First-principles data

Formula & Space group & Theory & Result & experimental value \\
\hline
La₂Sn₅ & Cmmm, No. 65 & DFT-r2SCAN & heat of formation -0.64 eV/atom & - \\
CuZn₂F₆ & P4₂/mnm, No. 136 & r²SCAN+U & magnetization M 0.00 Bohr magnetons per atom & - \\
Y₂ZnSi & P2₁/m, No. 11 & DFT-r2SCAN & elastic stiffness constant C11 145 GPa; elastic stiffness constant C12 38.1 GPa; elastic stiffness constant C13 50.2 GPa; elastic stiffness constant C22 151 GPa; elastic stiffness constant C23 48.7 GPa; elastic stiffness constant C33 119 GPa & - \\
cubic pyrochlore Y₂Ge₂O₇ & - & DFT-r2SCAN & ⟨V_Bader⟩(Y) 11.9 Å³; ⟨V_Bader⟩(Ge) 6.2 Å³; ⟨V_Bader⟩(O) 12.2 Å³ & - \\
TaIr₂Ge₂ & Pnnm, No. 58 & DFT-r2SCAN & DOS at E_F with SOC 0.41 per eV per atom & - \\
Ba₆Pd₂HBr₃ & C2/m, No. 12 & r²SCAN+rVV10 & position of the reflectivity dip 420 nm; reflectance R(λ_dip) 12 % & - \\
Sc₂AgSn & Fm3̄m, No. 225 & DFT-r2SCAN & reflectivity for light of wavelength 450 nm 41 %; reflectivity for light of wavelength 550 nm 43 %; reflectivity for light of wavelength 633 nm 50 %; reflectivity for light of wavelength 650 nm 50 % & - \\
RbSc(CO3)2 & C2/c & DFT-r2SCAN & r2SCAN-calculated gap in the absence of spin-orbit effects 4.27 eV & - \\
K2LiAsI6 & R-3 & r²SCAN+rVV10 & occupied I 5p band centre relative to the VBM -1.27 eV & - \\
Mo₂CuAl₅ & P4/mmm, No. 123 & DFT-r2SCAN & heat of formation -0.31 eV/atom & - \\
LaThN₂I & P2₁/m, No. 11 & r²SCAN+rVV10 & m_h* along b 0.66 m_0; hole effective mass along the c axis 2.6 m_0 & - \\
YSc3Rh2 & Pmc21 & DFT-r2SCAN & elastic stiffness constant C11 107 GPa; elastic stiffness constant C12 80.6 GPa; elastic stiffness constant C13 74.5 GPa; elastic stiffness constant C22 110 GPa; elastic stiffness constant C23 64.5 GPa; elastic stiffness constant C33 112 GPa & - \\
RuS₂ & Pnnm, No. 58 & DFT-r2SCAN & shear modulus of elasticity 117 GPa; Young's modulus of elasticity 286 GPa; Poisson's ratio 0.22; theoretical density 5.95 g/cm^3; modulus of hydrostatic compression 172 GPa; universal anisotropy 0.50 & RuS2 (laurite, Pa-3): density = 6.26 g/cm³ (298 K, X-ray cell volume) \\
C₁₅H₁₁N₃O₆ & P1̄, No. 2 & r²SCAN+rVV10 & splitting of the top two valence bands 0.09 eV & - \\
Ni₂Pd₄As₃ & Amm2, No. 38 & DFT-r2SCAN & electronic DOS at the Fermi energy 0.60 per eV per atom & - \\
SrNiPdGe2 & I-4m2 & DFT-r2SCAN & real part of the relative permittivity at 633 nm -0.70; ε_2 at 633 nm 8.2 & - \\